Computed values

Formula  Space group  Case  Method  Result
Ba3Sr  P-6m2, no. 187  Lu on the Ba site (LuBa) (next to 12 Ba), 1-in-27 replacement  PET-MAD-S 1.6 (machine-learned potential)  substitution energy 1.19 eV
HfS2  C2/m  -  r2SCAN+D3(BJ)  hole effective mass m_h* harmonically averaged over directions 0.808 m_0; G_H 23.24 GPa; Hill-averaged Young's modulus 57.89 GPa; Poisson's ratio (Hill) 0.245
CdZnO2  Cmc21  (010) surface, 6.3 Å film  DFT-PBEsol  valence band maximum below the vacuum level 5.60 eV
KLiTe  P4/nmm, no. 129  -  PET-OMat-S (machine-learned potential)  G_H 12.44 GPa; Hill-averaged Young's modulus 30.77 GPa; C11 40.60 GPa; C12 7.17 GPa; C13 12.57 GPa; C33 30.04 GPa
Nb5Ru3(110)  P4/mmm, no. 123  9.0 Å thick  DFT-HSE06  work function 4.21 eV
ZnSiO3  R32, no. 155  neutral Si-site vacancy (VSi), supercell of 40 atoms  DFT-r2SCAN  cell spin magnetic moment 4 μB; largest local spin magnetic moment μ_spin 0.423 μB
Ba2In3GaO8  R-3m, no. 166  -  DFT-PBEsol  CBM effective mass 0.29 m_0
CeYRh2P2  Pc, no. 7  -  SOGGA  theoretical VBM–CBM gap 0.00 eV
Ti2W2CN(100)  I-4m2, no. 119  4.2 Å thick  DFT-r2SCAN  average nearest-neighbour interatomic distance 2.039 Å; film thickness (nucleus to nucleus) 2.857 Å; minimum distance between any two atoms 1.973 Å
BaMg2Si2  I4/mmm, no. 139  -  DFT-PBEsol  DOS within ~0.4 eV of E_F 0.331 states/eV per atom
orthorhombic RuB2  -  Ga on the B site (GaB), 1-in-16 replacement  DFT-r2SCAN  a-axis length 2.948 Å; b 4.701 Å; lattice parameter c 4.078 Å; relative variation of the volume per atom 4.912 %
Fe3Sn7  Im-3m  neutral H interstitial, 40-atom cell  DFT-PBEsol  theoretical E_LUMO − E_HOMO 0.000 eV